We ran PBEsol on CsPtPb (P21/m) and found that its V/N is 34.4 Å³ per atom. When Cs2SnP2O7 (P4bm, #100) (gap: G0W0) is calculated with the Bethe-Salpeter equation (on r2SCAN's bands), the BSE binding energy of the lowest singlet exciton is 0.985 eV, the energy offset ΔE of the lowest optically bright exciton from the lowest singlet state is 346 meV, the energy difference ΔE between the first non-dark singlet state and the lowest singlet state is 346 meV, the total oscillator strength of the first bright excitonic transition is 1.21 per nm³, the oscillator strength of the first bright exciton along its strongest polarization direction is 3.6 per nm³ and the ΔEST is 691.4 meV. When CaMgZr2N4 (P2/m, #10) is calculated with r2SCAN, of the electrons alone, at long wavelengths, the refractive index n is 2.851 and the optical anisotropy Δn is 0.354. In the lab, PdBi2 (I4/mmm) shows a density of 11.87 g/cm³ (β, X-ray density). We ran PBE on β-PdBi2 and found that its density ρ is 11.39 g/cm³, its energy relative to competing phases is 29 meV/atom, its cohesive energy (E_coh) is 3.13 eV/atom and its density of states at the Fermi energy is 0.45 per eV per atom. When CaNiO3 (R-3, #148) is calculated with r2SCAN, of the electrons alone, at long wavelengths, the refractive index n is 2.620 and the optical anisotropy Δn is 0.561. When LaAgO2 (R-3m) is calculated with r2SCAN, of the electrons alone, at long wavelengths, the refractive index n is 2.116 and the optical anisotropy Δn is 0.060. We ran r2SCAN+rVV10 on NbOI2Cl (C2) (remark: without LO-TO splitting) and found that its highest phonon wavenumber at q = 0 (without LO–TO splitting) is 540 1/cm. We ran r2SCAN on B2 YbZn (Pm-3m, #221) and found that its net magnetic moment μ is 0.00 Bohr magnetons per atom. We ran r2SCAN, for the best-conducting or the mean polarisation on Zr4HCl4 (R3m, #160) and found that its Epl of the lowest plasmon mode (best-conducting or average polarization) is 20.19 eV. We ran r2SCAN on PtAu2Al6 (I4/mmm, #139) and found that its E_form is -0.65 eV/atom. When AlICl4 (C2/c, #15) is calculated with rev-vdW-DF2, the density ρ is 2.98 g/cm³. We ran HSE06 on NaBP2O7 (Pcca, #54) and found that its theoretical band gap is 7.83 eV.